Simulation summary

an interstitial O2 molecule in amorphous In-Zn oxide (In:Zn = 2:1), mean over sites beside voids
functional: r²SCAN
remark: a learned potential made the glass; not checked against measurements, and a related check on crystals missed
(0/2−) thermodynamic transition level below the conduction band edge: 0.24 eV
(0/−) thermodynamic transition level below the conduction band edge: 0.37 eV
(−/2−) thermodynamic transition level below the conduction band edge: 0.10 eV

cubic SiC (#216), tensile loading in the [100] direction, uniaxial stress state
functional: r²SCAN
lateral strain normal to both the tensile axis and [010] at 1% elongation: -0.2 %
lateral strain normal to both the tensile axis and [010] at 2.5% elongation: -0.6 %
lateral strain normal to both the tensile axis and [010] at 5% elongation: -1.0 %
lateral strain normal to both the tensile axis and [010] at 7.5% elongation: -1.4 %
lateral strain normal to both the tensile axis and [010] at 10% elongation: -1.7 %
lateral strain normal to both the tensile axis and [010] at 12.5% elongation: -2.0 %

ε-TaN(10-11) surface reaction TaH2(ad) + H(ad) → TaH(ad) + H2(ad) (N termination)
functional: optB88-vdW//rev-vdW-DF2
remark: the same calculation in rev-vdW-DF2 missed its lab check; freeing the products takes more than this barrier; an earlier saddle may be higher; a reactant or product has no intact minimum
energy barrier measured from the isolated adsorbed reactants: 1.53 eV

initially adsorbate-free β-Ga2O3(010) surface in a rearranged configuration, at an adsorbed HF loading of 7.3/nm², reaction HF(g) → HF(surface, split or whole), simulation cell with a 1.37 nm² cross-section parallel to the surface
functional: HSE06//r2SCAN+rVV10
remark: not checked against measurements; a rebuilt layer, which a real surface needn't reach
average reaction energy from zero to this coverage: -1.56 eV
coverage-averaged reaction energy, 5.1 nm⁻² → this coverage: -1.10 eV

amorphous HfO2 with 6.7 OH per nm², reaction Hf(NMe2)4 → HfC8H24N4(H)* (in which the surface's O-H bond parts, with what it took from the surface in brackets; Hf(NMe2)4 = tetrakis(dimethylamido)hafnium) at a full inhibitor layer of hexafluoroacetylacetone (enol) (bound by Hhfac + OH* → C5HO2F6* + H2O; 2.5 per nm²), 1.19 nm² cell, gas at 10 Pa
functional: transition-state theory on HSE06-D3(BJ)//r2SCAN+rVV10
remark: not checked against measurements; an unconfirmed saddle; one patch of a glass that a learned potential made; with estimated vibrations
Arrhenius activation energy referenced to the adsorbed state at 250 °C: 1.04 eV
log10 of the first-order rate constant for reaction of the adsorbed species, in s⁻¹, at 250 °C: -1.3
log10 of the forward rate per site in s⁻¹ at 250 °C, ignoring the reverse reaction: -11.8

intermediate of the gas-phase silylation Rh(C2H4)2(acac) + SiH4 → Rh(C2H4)2(SiH3) + Hacac, singlet, whose only reacting bonds are the old Rh-O and the new Rh-Si; Hacac: acetylacetone (enol), acac: acetylacetonate
functional: ωB97X-D3(BJ)
relative entropy at 298 K and 1 bar (vs. separated reactants): -131.4 J/(mol K)
Rh–H bond length (additional bond between the reactants): 1.54 Å
MBO of the extra Rh–H bond between the two reactants: 0.78
Hirshfeld charge of the first reactant fragment: 0.18 e

slab of AlN(10-10) with one NH2 adsorbed at each top-layer Al site and one H at each top-layer N site, etch step *Al + *NH2 + HCl(g) → *Al-Cl + NH3(g) (HCl turning NH2 into NH3), computational cell spanning 0.93 nm² in the surface plane
functional: rev-vdW-DF2//r2SCAN+rVV10
remark: not checked against measurements
overall reaction energy (isolated reactants to isolated products): -0.85 eV
overall reaction energy at the best site identified (reactants and products both separated): -0.98 eV

the gas-phase dissociative electron attachment e⁻ + GeMeF2 → GeMeF⁻ + F
functional: r2SCAN-D4//ωB97X-D3(BJ)
remark: not checked against measurements
thermochemical reaction threshold ΔE(0 K): 3.29 eV

In-Ga-Zn oxide (amorphous, 2:1:2 metal atomic ratio), O atom (neighbours Ga at 1.86 Å (which has 5 O), Ga at 1.91 Å (5 O), In at 2.15 Å (5 O)), pristine structure from quench run 1, 1 eV line broadening, absolute energy scale set by the measured peak of ZnO
functional: r2SCAN with half a core hole
remark: such values missed their lab check; a learned potential made the glass
X-ray absorption onset E_onset at the O K edge (0.25 Mb criterion): 532.04 eV
center of gravity of the O K-edge absorption from 528 to 548 eV: 539.24 eV
O K-edge NEXAFS peak position (1st of 3): 534.8 eV
energy position of oxygen K-edge XANES peak 2 of 3: 538.1 eV
energy position of peak 3 of 3 in the O K-edge absorption spectrum: 541.9 eV

the gas-phase ion-pair formation e⁻ + CClI → CI⁺ + Cl⁻ + e⁻
functional: ωB97M-V//ωB97X-D3(BJ)
remark: not checked against measurements
thermochemical reaction threshold ΔE(0 K): 8.43 eV

orthorhombic YNiIn2 (#63), r2SCAN cell and atomic positions, with b > c > a
functional: HSE
⟨v_F⟩: 6.32 ×10⁵ m/s

the gas-phase reaction CoCp(CO) + Si(OH)(CH3)(OSiH3)2 → CoH(OSi(CH3)(OSiH3)2)Cp(CO), second reactant: a molecular model of a silanol beside a methyl; surface modeled: a low-k organosilicate
functional: PW6B95-D3(BJ)//ωB97X-D3(BJ)
remark: not checked against measurements
enthalpy change from reactants to products at 298 K: 20.6 kJ/mol